Calculated properties

formula & case & method & remark & result \\
\hline
Mo(110) with 3.6 O/nm² on the terrace & etch step *MoO + *O → MoO2(g) (the Mo is an adatom, and takes O from the terrace), surface area of 1.12 nm² per cell & rev-vdW-DF2//r2SCAN+rVV10 & not checked against measurements; the open-shell product is less sure & reaction energy (to the separated products) 6.11 eV; desorption energy of the gaseous product 6.29 eV \\
elementary step CH$_3$C(CH$_2$)(O)C(CH$_2$)CH$_2$* + * → CH$_3$C(CH$_2$)(O)C(CH)CH$_2$* + H* on Ru(10$\bar{1}$1) & - & RPBE//rev-vdW-DF2 & not checked against measurements & reaction energy (each species adsorbed separately) -0.24 eV \\
Rh–ring bond cleavage in Rh(cyclo[CCHCHCHCH])(CH$_2$CHCHCH$_2$)* on Rh(111) to give adsorbed Rh(CH$_2$CHCHCH$_2$) and adsorbed cyclo[CCHCHCHCH] & - & rev-vdW-DF2 & this method puts whole depositions too far uphill & reaction energy (each species adsorbed separately) 0.96 eV \\
Si(100) 2×1 with both atoms of every dimer bearing one H & etch step H(g) → H (on its neighbour Ge), with the surface's Si-Ge parted (the first reaction of H• near the Si-Ge back bond of (*Ge)2(*SiH)SiH; Ge in place of two of the site's Si neighbours), surface area of 1.18 nm² per cell & HSE06-D3(BJ)//r2SCAN+rVV10 & not checked against measurements & reaction energy (from the separated reactants to the product) -0.83 eV \\
reaction Ir(MeCp)(chd)* + O* → Ir(cyclo[CH2CHCHCHCHCH])(MeCp)* + OH* on Ir(111) & chd: 1,3-cyclohexadiene & optB88-vdW//rev-vdW-DF2 & this method puts whole depositions too far uphill & reaction energy (each species adsorbed separately) -2.35 eV \\
amorphous SiO$_2$ with 4.1 OH/nm² & reaction O-H* + RuCpEt(CO)2 → O-Ru(C5H5)(CO)2* + C2H6 (RuCpEt(CO)2 = dicarbonyl(cyclopentadienyl)(ethyl)ruthenium), A = 1.45 nm² per cell & rev-vdW-DF2//r2SCAN+rVV10 & not checked against measurements; one patch of a glass that a learned potential made; the slab has a lower form & reaction energy (from the separated reactants to the adsorbed products) -1.27 eV; reaction energy (from the separated reactants to the separated products) -1.12 eV; desorption energy of the gaseous product 0.16 eV \\
the reaction PH* → H* + P* on Ni/Si-terminated NiSi(010) (axes b < a < c) & - & RPBE//rev-vdW-DF2 & not checked against measurements & reaction energy (each species adsorbed separately) -0.41 eV \\
bare Cu(111) & reaction Hf(NMe2)4 → Hf(NMe2)3* + NMe2* (Hf(NMe2)4 = tetrakis(dimethylamido)hafnium) at a full inhibitor layer of butyl(dimethylamino)dimethylsilane (bound by SiMe2(nBu)(NMe2) → SiC8H20N* + ½ H2; 1.3 per nm²), 1.48 nm² cell & r2SCAN+rVV10 & not checked against measurements; the inhibitors move aside, over an unknown barrier & reaction energy (from the separated reactants to the adsorbed products) 0.22 eV \\
amorphous HfO$_2$ with 6.7 OH/nm² & reaction O-H* + HfCp2Cl2 → O-Hf(C5H5)2Cl* + HCl (HfCp2Cl2 = dichlorobis(cyclopentadienyl)hafnium) at a full inhibitor layer of butanethiol (bound by BuSH + OH* → C4H9S* + H2O; 3.3 per nm²), less one molecule per cell,, A = 1.19 nm² per cell & rev-vdW-DF2//r2SCAN+rVV10 & not checked against measurements; one patch of a glass that a learned potential made & reaction energy (from the separated reactants to the separated products) -0.06 eV \\
hydrogenated amorphous silicon nitride (SiN:H) with 20% H (modelled as Si44N62H26) & reaction Si-H + HBr → Si-Br + H2 of one molecule with one Si-H bond, at one 1.47 Å bond picked as typical, with the attacked Si bonded to 1 H and 3 N, and the leaving H to 1 Si & rev-vdW-DF2 on r2SCAN+rVV10 geometries & the same calculation in r2SCAN+rVV10 missed its lab check on reaction energies; the glass is a bond-switching model & reaction energy (from the free gas and the empty glass, with the by-product removed to the gas, negative if favourable) 0.24 eV \\
elementary step CH$_2$C* + * → CHC* + H* on Co(0001) & - & rev-vdW-DF2 & not checked against measurements & reaction energy (each species adsorbed separately) -0.21 eV \\
organosilicate glass (SiCOH) with one methyl group to three Si (modelled as Si30C10O55H30) & reaction Si-O + HCl → Si-Cl + H-O of one molecule with one Si-O bond, at one 1.65 Å bond picked for a low transition state, with the attacked Si bonded to 3 O and 1 C, and the leaving O to 2 Si at an angle of 122° to the bond & rev-vdW-DF2 on r2SCAN+rVV10 geometries & the same calculation in r2SCAN+rVV10 missed its lab check on reaction energies; the glass is a bond-switching model & reaction energy (from the free gas and the empty glass, negative if favourable) 0.22 eV \\